{"compound": "the first intermediate in the aqueous cleavage of the B-O bond of BF2-OSi(OH)3 (a cluster model of borosilicate glass) by H2F3⁻", "system": "3 further explicit waters, etchant at 1 mol/L, associative path; at this point: adduct", "method": "ωB97M-V/SMD//B3LYP-D4", "WBI of the B–O bond to the leaving group": 0.80, "IAO-derived charge of the boron center [e]": 1.01, "intrinsic atomic orbital (IAO) charge of the departing oxygen [e]": -0.92}